- low quartz (silicon dioxide), C(Si)–S(O), charge 0, atom: C with 3 O at 1.38 to 1.40 Å and 1 S at 1.86 Å, part of the defect: HSE06 ΔSCF on r2SCAN geometries (remark: such values missed their lab check) C 1s BE shift referenced to the carbon-on-silicon defect with charge 0 -1.48 eV